| formula | system | theory | remark | computed doping-induced change in the separation of the host-like conduction and valence band edges [eV] |
|---|---|---|---|---|
| γ-InSe (R3m) with 6.25 at.% of the Se sublattice occupied by P (1.1×10^21 cm^-3) | bulk layered crystal, periodic array of neutral dopants, site beside 3 In (in its layer's lower half, along z), at the undoped r2SCAN+rVV10 lattice, site symmetry 3m, no spin-orbit coupling | r2SCAN on r2SCAN+rVV10 geometries | the same calculation in HSE06 missed its lab check; another form is close in energy, and other methods may prefer it | -0.119 |
| GaAlAs2 (P-4m2) doped with cadmium to 6.8×10²⁰ cm⁻³ (6.25% of the aluminum sites) | ordered alloy, periodic array of neutral dopants, at the undoped r2SCAN lattice, no spin-orbit coupling | DFT-r2SCAN | the same calculation in HSE06 missed its lab check | -0.081 |
| rutile GeO2 (P42/mnm) with W on 6.25% of the Ge sites (2.2×10²¹ cm⁻³) | periodic array of neutral dopants, at the undoped r2SCAN lattice, site symmetry mmm, no spin-orbit coupling | HSE06 on r2SCAN geometries | this method missed its lab check; another form is close in energy, and other methods may prefer it; other states lie between the host-like edges | 0.285 |
| 2H-MoTe2 (P63/mmc) with F on 6.25% of the Te sites (1.6×10²¹ cm⁻³) | bulk layered crystal, periodic array of neutral dopants, at the undoped r2SCAN+rVV10 lattice, site symmetry 3m, no spin-orbit coupling | HSE06 on r2SCAN+rVV10 geometries | not checked against measurements; another form is close in energy, and other methods may prefer it | 0.372 |
| BAs (F-43m) with Si on 1.56% of the B sites (5.7×10²⁰ cm⁻³) | periodic array of neutral dopants, at the undoped r2SCAN lattice, no spin-orbit coupling | HSE06 on r2SCAN geometries | this method missed its lab check | -0.061 |
| Ge (Fd-3m) with Cd on 0.781% of the Ge sites (3.4×10²⁰ cm⁻³) | periodic array of neutral dopants, at the undoped r2SCAN lattice, no spin-orbit coupling, conduction band edge taken at L | DFT-r2SCAN | the same calculation in HSE06 missed its lab check; the band edge that is followed isn't the host's outermost in this method | -0.160 |
| hexagonal 2H-WSe2 (P63/mmc) with W sites 4.17% occupied by Tc (6.7×10²⁰ dopants/cm³) | bulk layered crystal, periodic array of neutral dopants, at the undoped r2SCAN+rVV10 lattice, site symmetry mm2, no spin-orbit coupling | LAK on r2SCAN+rVV10 geometries | not checked against measurements; another form is close in energy, and other methods may prefer it; other states lie between the host-like edges | 0.025 |
| InSb (space group F-43m) doped with 4.5×10²⁰ cm⁻³ Se occupying 3.12% of the Sb sublattice | periodic array of neutral dopants, at the undoped r2SCAN+rVV10 lattice, no spin-orbit coupling | DFT-r2SCAN | the same calculation in HSE06 missed its lab check; the doped cell's gap is inverted | -0.106 |